compound & space group & theory & calculated density [g/cm3] & formation energy with respect to competing phases [meV/atom] & cohesive energy per atom [eV/atom] & DOS at E$_F$ [per eV per atom] \\
\hline
CoNiAs & Amm2 & r²SCAN & 8.73 & 112 & 4.19 & 0.34 \\
rhombohedral In$_5$CaO$_8$ & R-3m & r²SCAN & 6.26 & 73 & 4.57 & 0.08 \\